Calculated properties

As measured, Fe (Im-3m) has a bulk modulus of 170 GPa (293 K). r²SCAN gives bcc Fe in Im-3m an incompressibility of 177 GPa.
LDA gives Pt4CuAl in Cm, No. 8 an incompressibility of 260 GPa.
r2SCAN+rVV10 gives HgAs2 in P-3m1, No. 164 an incompressibility of 27 GPa.
Experiment gives WO3 (P21/c) a bulk modulus of 27 GPa. r2SCAN+rVV10 gives tungsten trioxide (WO3) in Pnma, No. 62 an incompressibility of 78 GPa.